crystal	symmetry	case	method	remark	result
bare TiN(111), ending in Ti	-	0.93 nm² cell	RPBE//r2SCAN+rVV10	its electronic state is in doubt	E_vac − EF 4.35 eV
O adatom layer on the (111) face of copper	-	0.9 nm² cell	rev-vdW-DF2	-	work function Φ at 1.1 nm⁻² 5.24 eV; average QTAIM (Bader) charge per adsorbate at 1.1 nm⁻² -0.94 e; work function Φ at 4.4 nm⁻² 5.94 eV; average QTAIM (Bader) charge per adsorbate at 4.4 nm⁻² -0.92 e
adlayer of TaCp on N-terminated ε-TaN(10-11)	-	1.96 nm² cell	rev-vdW-DF2	-	work function Φ at 3.6 nm⁻² 3.60 eV; average QTAIM (Bader) charge per adsorbate at 3.6 nm⁻² 0.64 e; work function Φ at 4.1 nm⁻² 3.46 eV; average QTAIM (Bader) charge per adsorbate at 4.1 nm⁻² 0.49 e
pseudomorphic Ir on bare MgO(100)	-	1 monolayer	r2SCAN+rVV10	-	work function, φ 5.57 eV; closest film–substrate contact to O, first film layer 2.34 Å; Bader atomic charge averaged over the first layer -0.16 e; magnitude of the Hirshfeld spin moment per top-layer atom 1.83 μB; d-band centre of the outermost atomic layer, referenced to the Fermi energy -1.40 eV
MoSi2	I4/mmm, No. 139	free-standing 1.13 nm thick (110) film, 5 atomic layers, with 5.6 N atoms/nm² adsorbed in an ordered layer on the top face	PBEsol on rescaled r2SCAN geometries	this method missed its lab check on elements' work functions	work function Φ averaged over both faces 4.65 eV
pseudomorphic Al on Au(110)	-	2 monolayers	r2SCAN+rVV10	-	work function, φ 4.29 eV; closest film–substrate contact to Au, first film layer 2.70 Å; Bader atomic charge averaged over the first layer 1.14 e; magnitude of the Hirshfeld spin moment per top-layer atom 0.00 μB
CHC* on Ru(0001)	-	1.02 nm² cell	rev-vdW-DF2	at best metastable in rev-vdW-DF2	work function Φ at 9.8 nm⁻² 3.81 eV; average QTAIM (Bader) charge per adsorbate at 9.8 nm⁻² -0.52 e
NH2 adsorbed on Al-terminated θ-CuAl2(001)	-	1.46 nm² cell	rev-vdW-DF2	the surface itself rearranges; may be far too high, as forms that rebuild the surface were set aside	work function Φ at 13.0 nm⁻² 2.60 eV; average QTAIM (Bader) charge per adsorbate at 13.0 nm⁻² -0.85 e
F adatoms on the Al-terminated (110) surface of γ-TiAl	-	1.37 nm² cell	rev-vdW-DF2	the surface itself rearranges; lies above a mixture of thinner and denser layers in rev-vdW-DF2	work function Φ at 15.3 nm⁻² 4.75 eV; work function Φ at 17.5 nm⁻² 4.82 eV; average QTAIM (Bader) charge per adsorbate at 17.5 nm⁻² -0.91 e
MoP	P-6m2	free-standing 1.56 nm diameter [0001] nanowire, 42 atoms per repeat, as Mo21P21	RPBE on rescaled r2SCAN geometries	this method missed its lab check on elements' work functions	electron work function 4.40 eV
pseudomorphic osmium on niobium (100)	-	1 monolayer	r2SCAN+rVV10	-	work function, φ 4.28 eV; closest film–substrate contact to Nb, first film layer 2.62 Å; Bader atomic charge averaged over the first layer -1.05 e; magnitude of the Hirshfeld spin moment per top-layer atom 0.00 μB; d-band centre of the outermost atomic layer, referenced to the Fermi energy -1.13 eV
OH adlayer on the Al-terminated RuAl (100) facet	-	1.07 nm² cell	rev-vdW-DF2	at best metastable in rev-vdW-DF2; lies above a mixture of thinner and denser layers in rev-vdW-DF2	work function Φ at 15.8 nm⁻² 3.52 eV; average QTAIM (Bader) charge per adsorbate at 15.8 nm⁻² -0.85 e
atomic Br adlayer on Si-terminated HfSi(210) (b < c < a)	-	1.07 nm² cell	rev-vdW-DF2	-	work function Φ at 7.5 nm⁻² 5.53 eV; average QTAIM (Bader) charge per adsorbate at 7.5 nm⁻² -0.53 e; work function Φ at 8.4 nm⁻² 5.63 eV; average QTAIM (Bader) charge per adsorbate at 8.4 nm⁻² -0.52 e; work function Φ at 9.4 nm⁻² 5.44 eV; average QTAIM (Bader) charge per adsorbate at 9.4 nm⁻² -0.52 e
H adsorbed on clean Ni(100), coverage 12.5 nm⁻²	-	0.96 nm² cell	rev-vdW-DF2//r2SCAN+rVV10	its electronic state is in doubt; r2SCAN+rVV10 missed its lab check on level shifts	E_vac − EF 5.28 eV; ΔΦ relative to the unmodified surface 0.09 eV
an adlayer of acac on Si-terminated PtSi(011) (axes b < a < c)	-	1.58 nm² cell, acac: acetylacetonate	rev-vdW-DF2	lies above a mixture of thinner and denser layers in rev-vdW-DF2	work function Φ at 3.2 nm⁻² 3.83 eV; average QTAIM (Bader) charge per adsorbate at 3.2 nm⁻² -1.05 e
CH2CHCHCH2* on Mo(110)	-	1.12 nm² cell	rev-vdW-DF2	-	work function Φ at 0.9 nm⁻² 4.28 eV; average QTAIM (Bader) charge per adsorbate at 0.9 nm⁻² -1.16 e; work function Φ at 1.8 nm⁻² 3.86 eV; average QTAIM (Bader) charge per adsorbate at 1.8 nm⁻² -1.16 e; work function Φ at 2.7 nm⁻² 3.52 eV; average QTAIM (Bader) charge per adsorbate at 2.7 nm⁻² -1.15 e